## clean Ag(111), ordered monolayer of the thiol C12H10S (R-SH → RS* + ½ H2, R = biphenyl-4-yl), coverage 4.63 molecules nm⁻², 2 per surface cell
optB88-vdW on rev-vdW-DF2 geometries results
remark: this kind of calculation missed its lab check; without the metal adatoms that real thiolates bind; such changes were mostly too negative; noisy by about 0.05 eV
change in work function on coating: -0.66 eV

## 4H-SiC, Ca_Si defect, 1×10²⁰ defects per cm³ on Si k sites of the 4H polytype, +1 charge state, 3 unpaired electrons each, excluding scattering by free carriers
HSE06 (partly with r²SCAN force constants) + T-matrix and Boltzmann transport results
remark: the same calculation in r2SCAN missed its lab check on dopants that give free carriers; leaves out scattering by the defect's spin or reorientation; from a small supercell, whose images affect the defect strongly
mean phonon-defect scattering rate from the mass change alone (2 THz): 0.014 ns⁻¹
mean phonon-defect scattering rate from the mass change alone (3 THz): 0.074 ns⁻¹
mean phonon-defect scattering rate from the mass change alone (4 THz): 0.27 ns⁻¹
mean phonon-defect scattering rate from the mass change alone (6 THz): 2.1 ns⁻¹
mean phonon-defect scattering rate from the mass change alone (8 THz): 17 ns⁻¹
mean phonon-defect scattering rate from the mass change alone (12 THz): 19 ns⁻¹

## (001) slab in vacuum with 6 cation layers cleaved from bulk θ-Al2O3 (space group C2/m), indices based on a 11.8 × 2.9 × 5.6 Å unit cell, -2% in-plane biaxial strain, no adsorbates
one-shot HSE06 on r²SCAN+rVV10 orbitals and geometries results
remark: not checked against measurements
surface energy (mean of both faces, relative to the equally strained crystal): 2.19 J/m²
energy relative to the bulk α (corundum, R-3c) phase without strain: 447.9 meV per cation
energy of the equally strained crystal that it was cut from relative to the bulk α (corundum, R-3c) phase without strain: 74.8 meV per cation

## gas-phase dissociative ionization e⁻ + NbEtF4 → NbF4⁺ + C2H5 + 2 e⁻
ωB97M-V//ωB97X-D3(BJ) results
remark: not checked against measurements
thermochemical threshold energy at 0 K: 10.42 eV